First-principles data

HSE06 run on Ag2HgSnTe4 (I-42m) finished: theoretical energy gap = 0.3 eV
PBEsol+DMFT run on Hf2NbC3 (P-3m1, no. 164) finished: theoretical energy gap = 0.0 eV
AM05 run on HfZr2Ru3 (P4/mmm, no. 123), uniaxial strain ∥ [001]: -4.5%, transverse dimensions constant finished: theoretical energy gap = 0.0 eV
HISS run on In2ZnSiN4 (Pm, no. 6) finished: theoretical energy gap = 2.5 eV
r²SCAN run on PdAuZn (I4mm, no. 107), +2.25% (001) biaxial strain, out-of-plane dimension fixed finished: theoretical energy gap = 0.0 eV
LC-ωPBE run on InGaAl4P2As4 (Cm, no. 8) finished: theoretical energy gap = 6.5 eV
r²SCAN run on Rb2CdO2 (I4/mmm, no. 139) finished: theoretical energy gap = 2.0 eV
r²SCAN run on Al6PAs5 (P3m1, no. 156) finished: theoretical energy gap = 2.0 eV
HSE06 run on HfMoTi2S8 (P3m1, no. 156) finished: theoretical energy gap = 0.0 eV
HSE06 run on Mg3ZnO4 (Cmmm, no. 65), biaxially strained by -2% in the (001) plane finished: theoretical energy gap = 5.5 eV
r²SCAN+D3(BJ) run on SrLa2O2F4 (I4/mmm, no. 139) finished: theoretical energy gap = 3.4 eV
r²SCANh run on YZr2NbO8 (I-4, no. 82) finished: theoretical energy gap = 4.8 eV
PBEsol run on LiF3 (R-3m, no. 166) (remark: doubtful: it relaxed to a cell whose proportions differ from the given one's by over 8%) finished: theoretical energy gap = 1.8 eV
HSE06 run on Ga4NP2As (Cm, no. 8), biaxially strained by +1.2% in the (001) plane finished: theoretical energy gap = 0.5 eV
HISS run on Pd3Au (I4/mmm, no. 139), at 4 GPa (remark: doubtful: it relaxed to a cell whose proportions differ from the given one's by over 8%) finished: theoretical energy gap = 0.0 eV
LDA (VWN) run on Fe5Ir (C2/m, no. 12) finished: theoretical energy gap = 0.0 eV